Simulation summary

Calculations on TaRbTeO$_{6}$ (space group No. 163) with HSE06 hybrid DFT yield a net magnetic moment μ of 0.0 μB per atom.